formula  symmetry  functional  result
Mo1 Nb14 Zn1  P4/mmm, #123  DFT-r2SCAN  CIELAB lightness L* 84; CIELAB a* (+ red, − green) 3; color parameter b* 7; metric chroma C*_ab 7
Mg1 S12 Ti6  C2/m, #12  DFT-r2SCAN  CIELAB lightness L* 66; CIELAB a* (+ red, − green) -1; color parameter b* 15; metric chroma C*_ab 15
Ca2TiMoO6  P21/c  DFT-HSE06  calculated band gap 1.1 eV
Na2CaHfH8  I-4  r2SCAN shifted to the HSE06 gap  n_∞ 1.84; ε_inf 3.40; 589 nm refractive index 1.90; double refraction at long wavelengths 0.013; birefringence at 589 nm 0.004; ν_d 20